Calculated properties

MgO, Li-for-Mg substitution paired with a Ti-for-Mg substitution, charge 0, spin 1/2, about Cs symmetry, nucleus: Mg with 6 O at 2.07 to 2.13 Å, 2.96 Å from the atom with the most spin, mean of 2 alike; r2SCAN on HSE06 geometries; ²⁵Mg nuclear quadrupole coupling constant: -1.29 MHz; spin density integrated over the atom's Voronoi cell: 0.003 electrons